Simulation summary

* monoclinic O2Zr, palladium dopant on a zirconium site (PdZr), charge +2, spin 1, about C1 symmetry, nucleus: O with 4 Zr at 2.16 to 2.33 Å, 3.99 Å from the atom with the most spin: r²SCAN on HSE06 geometries (remark: a lower, rearranged state exists; in a test radical the isotropic part was over 25% off the all-electron value) isotropic ¹⁷O hyperfine constant A_iso -3.68 MHz, anisotropic ¹⁷O hyperfine coupling constant b (A∥ = a + 2b) -2.90 MHz
* HfO2 (No. 29), fluorine–lanthanum defect pair (FO–LaHf), charge +1, spin 1/2, on the O site with 3 Hf at a mean 2.10 Å, about C1 symmetry, nucleus: O with 1 O at 2.07 Å and 4 Hf at 2.19 to 2.33 Å, 2.07 Å from the atom with the most spin: HSE06 (remark: a lower, rearranged state exists; the electron may be partly the host's own) isotropic ¹⁷O hyperfine constant A_iso -72.1 MHz, anisotropic ¹⁷O hyperfine coupling constant b (A∥ = a + 2b) -66.2 MHz, ¹⁷O quadrupolar coupling constant CQ -6.43 MHz, quadrupole asymmetry parameter 0.26, Voronoi atomic spin population ρ 0.402 electrons, s-orbital spin population in the atom's PAW sphere 0.011 electrons
* alpha-Al2O3, fluorine–nitrogen defect pair (FO–NO), charge +1, spin 1/2, about C1 symmetry, nucleus: O with 4 Al at 1.87 to 1.97 Å, 2.65 Å from the atom with the most spin: DD-PBE0 on HSE06 geometries isotropic ¹⁷O hyperfine constant A_iso -5.22 MHz, anisotropic ¹⁷O hyperfine coupling constant b (A∥ = a + 2b) -3.41 MHz, ¹⁷O quadrupolar coupling constant CQ 2.51 MHz, Voronoi atomic spin population ρ 0.017 electrons
* ordered Hf0.5Zr0.5O2 (No. 7), nitrogen–tungsten defect pair (NO–WHf), polar orthorhombic phase, Hf and Zr in alternate (001) planes, charge 0, spin 1/2, on the O site with 2 Hf and 1 Zr at a mean 2.11 Å, about C1 symmetry, nucleus: O with 1 W at 2.09 Å, 2 Zr at 2.14 to 2.28 Å and 1 Hf at 2.38 Å, 2.09 Å from the atom with the most spin: PBEsol on HSE06 geometries isotropic ¹⁷O hyperfine constant A_iso -0.62 MHz, anisotropic ¹⁷O hyperfine coupling constant b (A∥ = a + 2b) -3.95 MHz, ¹⁷O quadrupolar coupling constant CQ -2.09 MHz, Voronoi atomic spin population ρ 0.033 electrons
* beta-Ga2O3 (No. 12), iron–germanium defect pair (FeGa–GeGa), charge +1, spin 5/2, on the Ga site with 4 O at a mean 1.84 Å and the Ga site with 6 O at a mean 2.00 Å, about C1 symmetry, nucleus: O with 2 Ga at 1.84 Å and 1 Fe at 1.96 Å, 1.96 Å from the atom with the most spin: DD-PBE0 on HSE06 geometries isotropic ¹⁷O hyperfine constant A_iso -15.6 MHz, anisotropic ¹⁷O hyperfine coupling constant b (A∥ = a + 2b) -2.00 MHz, ¹⁷O quadrupolar coupling constant CQ 5.79 MHz, Voronoi atomic spin population ρ 0.108 electrons